Calculated properties

## NiSiO3 (space group R3c)
DFT (LDA) results
hole mass (harmonic mean over directions): 2.915 m_e
largest spin moment on one atom: 1.493 μB

## CdHg2MgSSe3 (space group Pm)
DFT (r2SCAN) results
hole mass (harmonic mean over directions): 0.240 m_e
highest zone-centre vibration of the computed cell: 321.0 cm⁻¹
energy of mixing from Cd3MgSSe3 and Hg3MgSSe3 in the Pm structure: 4.987 meV/atom

## RbKBaSnI6 (space group R3)
r²SCAN+SOC results
hole mass (harmonic mean over directions): 1.247 m_e
energy of mixing from K2BaSnI6 and Rb2BaSnI6 in the R3 structure: 1.681 meV/atom

## Ba5SeS3Te (space group Cm)
DFT (r2SCAN) results
remark: doubtful
hole mass (harmonic mean over directions): 0.593 m_e

## Ba3SnS4 (space group Pmm2)
SG4 results
hole mass (harmonic mean over directions): 0.479 m_e

## Cu2CrS4 (space group I-42m)
M11-L results
hole mass (harmonic mean over directions): 0.810 m_e

## Cs4Si2AsP3 (space group Cm)
DFT (r2SCAN) results
hole mass (harmonic mean over directions): 0.809 m_e
highest zone-centre vibration of the computed cell: 465.6 cm⁻¹
energy of mixing from Cs2SiP2 and Cs2SiAs2 in the Ibam structure: 0.962 meV/atom

## Al2In2AsSb3 (space group C2)
DFT-PBEsol results
hole mass (harmonic mean over directions): 0.080 m_e
shear modulus (Hill average): 26.37 GPa
Young's modulus (Hill average): 67.57 GPa
highest zone-centre vibration of the computed cell: 326.3 cm⁻¹
energy of mixing from In4AsSb3 and Al4AsSb3 in the I-42m structure: 0.406 meV/atom
Poisson's ratio (Hill average): 0.281

## SrZn2O3 (space group Immm)
DFT (r2SCAN) results
hole mass (harmonic mean over directions): 1.039 m_e

## Cs2InGaSe4 (space group C2)
PBEsol+D3(BJ) results
hole mass (harmonic mean over directions): 0.967 m_e

## Cs2Al2SeS3 (space group Pm)
r²SCAN+D4 results
remark: doubtful
hole mass (harmonic mean over directions): 3.186 m_e

## SrMg2AsP (space group P-3m1), 2 + 2 superlattice
GLLB-SC results
hole mass (harmonic mean over directions): 0.404 m_e

## CuAgGa4As2Te4 (space group C222)
DFT (r2SCAN) results
remark: doubtful: the gap is so narrow that the bands may be inverted
hole mass (harmonic mean over directions): 0.082 m_e

## NaPSe2 (space group R3m)
DFT (r2SCAN) results
hole mass (harmonic mean over directions): 0.596 m_e

## Mg3ZnSTe3 (space group R3m)
DFT (r2SCAN) results
hole mass (harmonic mean over directions): 0.394 m_e

## Ca2Zn3SSe4 (space group R3m)
DFT (LDA) results
hole mass (harmonic mean over directions): 0.489 m_e

## KLiNb2O6 (space group R3)
HISS results
hole mass (harmonic mean over directions): 1.421 m_e
highest zone-centre vibration of the computed cell: 980.2 cm⁻¹

## CdMg3Te4 (space group Pmm2)
v2-sregTM results
hole mass (harmonic mean over directions): 0.413 m_e

## SrLaKSSe2 (space group Cmcm)
DFT-PBEsol results
remark: doubtful
hole mass (harmonic mean over directions): 1.818 m_e

## NaAu2Cl3 (space group I4/mmm)
MS0 results
remark: doubtful: it relaxed to a cell whose proportions differ from the given one's by over 8%
hole mass (harmonic mean over directions): 0.958 m_e

## Sc3BrCl2I6 (space group Cm)
DFT (LDA) results
remark: doubtful
hole mass (harmonic mean over directions): 1.756 m_e

## dipotassium monoxide (space group P42/mnm)
LDA (VWN) results
remark: doubtful
hole mass (harmonic mean over directions): 4.384 m_e

## LiAgZnBr4 (space group I-4)
LAK results
remark: doubtful
hole mass (harmonic mean over directions): 1.305 m_e

## BaLu2O4 (space group Fd-3m)
DFT-PBEsol results
hole mass (harmonic mean over directions): 1.367 m_e
shear modulus (Hill average): 34.40 GPa
Young's modulus (Hill average): 94.13 GPa
elastic constant C11: 145.7 GPa
elastic constant C12: 105.8 GPa

## Ca2GeSiN4 (space group I-4)
DFT (r2SCAN) results
remark: doubtful
hole mass (harmonic mean over directions): 1.092 m_e

## Sr2GaBiO6 (space group C2/m)
hybrid DFT (HSE06) results
remark: doubtful
hole mass (harmonic mean over directions): 1.599 m_e

## W3MoSO7 (space group Pm)
HSE06+D3(BJ) results
hole mass (harmonic mean over directions): 0.542 m_e
shear modulus (Hill average): 66.32 GPa
Young's modulus (Hill average): 167.7 GPa
highest zone-centre vibration of the computed cell: 756.0 cm⁻¹
energy of mixing from W3MoS8 and W3MoO8 in the Pmm2 structure: 39.17 meV/atom
Poisson's ratio (Hill average): 0.265

## Ca2Ga2Al2Se3S5 (space group P1)
DFT-PBEsol results
hole mass (harmonic mean over directions): 1.178 m_e
shear modulus (Hill average): 15.97 GPa
Young's modulus (Hill average): 42.96 GPa
highest zone-centre vibration of the computed cell: 454.2 cm⁻¹
Poisson's ratio (Hill average): 0.345
longitudinal speed of sound in a polycrystal: 4.455 km/s

## MgTl2SiSe4 (space group I-42m)
DFT (r2SCAN) results
hole mass (harmonic mean over directions): 0.623 m_e

## Y2SSe2 (space group Immm)
MS2 results
hole mass (harmonic mean over directions): 0.456 m_e

## Ca2CN2O (space group R-3m)
MS1 results
hole mass (harmonic mean over directions): 1.117 m_e

## Cs2TaOBr5 (space group I4mm)
DFT-PBEsol results
hole mass (harmonic mean over directions): 1.120 m_e
highest zone-centre vibration of the computed cell: 913.7 cm⁻¹